| compound | symmetry | case | method | result |
|---|---|---|---|---|
| L12 Al<sub>3</sub>Lu | - | (221) face | r²SCAN | E<sub>vac</sub> − E<sub>F</sub> 3.9 eV |
| FKS<sub>2</sub>Zr | P2<sub>1</sub>/m | - | r²SCAN | ΔH<sub>f</sub> -2.4 eV per atom |